a Ga vacancy near the interface of a HfO₂ layer on a GaN(0001) substrate (0.9-Å depth in GaN relative to interface 1, (0001) (Ga-polar) GaN face adjoining HfO₂, bonded to 3 N plus 1 O atoms) was studied in HSE06 (remark: one site in one model; the defect moves or rebonds away from this site), where its integrated spin density in charge state +1 equals 2 Bohr magnetons, its minimum nitrogen–nitrogen separation across the vacancy in the +1 charge state equals 1.32 Å and its highest Hirshfeld atomic spin density, on N, q = +1 equals 1.32 Bohr magnetons.